1. AlCr₈Ta₂Hf (P3m1, trigonal), neutral missing Ta atom (next to 3 Al, 12 Cr and 1 Ta), periodic cell with 36 atoms: PBEsol N(E) within ~0.4 eV of E_F 0.925 states/eV per atom
2. Au₂Pd₆Pt (C2/m, monoclinic), neutral missing Au atom, periodic cell with 36 atoms: mBEEF N(E) within ~0.4 eV of E_F 1.410 states/eV per atom
3. Sr2PtNSb (P4/mmm): optB88-vdW N(E) within ~0.4 eV of E_F 0.310 states/eV per atom
4. W₂NbTa (F-43m, cubic), Zr dopant on a Ta site, 12.5% Zr doping: optB88-vdW N(E) within ~0.4 eV of E_F 0.747 states/eV per atom
5. AuNaGe (Imm2, orthorhombic), neutral missing Au atom, periodic cell with 24 atoms: r2SCAN N(E) within ~0.4 eV of E_F 0.275 states/eV per atom
6. ReMo₃S₆Te₂ (Pmm2, orthorhombic): HSEsol N(E) within ~0.4 eV of E_F 0.184 states/eV per atom
7. NbS (P3m1, trigonal), Zn dopant on a Nb site, 1-in-18 replacement: PBEsol N(E) within ~0.4 eV of E_F 0.580 states/eV per atom
8. NbSiSe (P4/nmm, tetragonal): r²SCAN+SOC N(E) within ~0.4 eV of E_F 0.397 states/eV per atom
9. Ta₂Se (P4/nmm, tetragonal): LDA N(E) within ~0.4 eV of E_F 0.599 states/eV per atom
10. La₆As₃TeSe₂ (P-1, triclinic), S dopant on a Se site, 1-in-6 replacement: r2SCAN N(E) within ~0.4 eV of E_F 0.408 states/eV per atom
11. Al₃AuLa₃Si₂ (P31m, trigonal), neutral Al-on-Si antisite, periodic cell with 27 atoms: r2SCAN N(E) within ~0.4 eV of E_F 0.427 states/eV per atom
12. hcp Co, Cr substitutional, 1-in-36 replacement: BEEF-vdW (remark: doubtful) N(E) within ~0.4 eV of E_F 0.939 states/eV per atom, spin polarisation of the electronic states near the Fermi level -55.99 %, total spin magnetic moment of the cell 51.61 Bohr magnetons, maximum atom-resolved spin moment 2.116 Bohr magnetons
13. ZnBaSi (P6₃/mmc, hexagonal), Ga dopant on a Si site, 12.5% Ga doping: v2-sregTM N(E) within ~0.4 eV of E_F 0.468 states/eV per atom
14. Ga₂Ir₂LaSr (P-3m1, trigonal), Pt dopant on an Ir site, 1-in-8 replacement: r2SCAN N(E) within ~0.4 eV of E_F 0.555 states/eV per atom
15. Sc4GeAsTe2 (P2/m), neutral Sc vacancy (next to 2 As, 1 Ge and 3 Te), 32-atom cell: PBEsol N(E) within ~0.4 eV of E_F 0.254 states/eV per atom
16. AgTa₈ (I4/mmm, tetragonal), In dopant on an Ag site, 1-in-5 replacement: r²SCAN+SOC N(E) within ~0.4 eV of E_F 0.890 states/eV per atom
17. RhScLaSi₂ (I-4m2, tetragonal), neutral Rh-on-Sc antisite, periodic cell with 25 atoms: r2SCAN N(E) within ~0.4 eV of E_F 0.406 states/eV per atom
18. Sn₄PtRh₃Ca₂ (P-4m2, tetragonal), neutral missing Ca atom, periodic cell with 30 atoms: PBEsol N(E) within ~0.4 eV of E_F 0.520 states/eV per atom
19. W₂As₃ (C2/m, monoclinic), Ni dopant on a W site (6-fold site), 1-in-12 replacement: r²SCAN+rVV10 N(E) within ~0.4 eV of E_F 0.363 states/eV per atom
20. Sr2Au4InSn3 (C222): HSE06 N(E) within ~0.4 eV of E_F 0.353 states/eV per atom
21. Ti2Ni3Si4 (P-3m1), Zr substituting for Ti, 1 in 8: LDA N(E) within ~0.4 eV of E_F 0.432 states/eV per atom
22. B20 AlPd, Ni dopant on an Al site, 1-in-16 replacement: HISS N(E) within ~0.4 eV of E_F 0.303 states/eV per atom
23. Al₃RhRu₃Ti (P4mm, tetragonal): r²SCAN+rVV10 N(E) within ~0.4 eV of E_F 0.507 states/eV per atom
24. FeSi-type AlPt, Ru dopant on an Al site, 1-in-16 replacement: r2SCAN N(E) within ~0.4 eV of E_F 0.348 states/eV per atom